{"compound": "NiHfSi4", "space_group": "R-3m", "method": "WC", "calculated band gap [eV]": 0.00}
{"compound": "NbTlOBr4", "space_group": "C2", "system": "[010]–[100] shear strain: +1.8%", "method": "DFT-LDA", "calculated band gap [eV]": 0.98}
{"compound": "WBaAs3", "space_group": "C2/m", "system": "pressurized to 4.5 GPa", "method": "DFT-LDA", "calculated band gap [eV]": 0.00}
{"compound": "PZO", "space_group": "R-3c", "system": "constrained to the BaZrO3 lattice", "method": "evGW@r2SCAN", "calculated band gap [eV]": 3.50}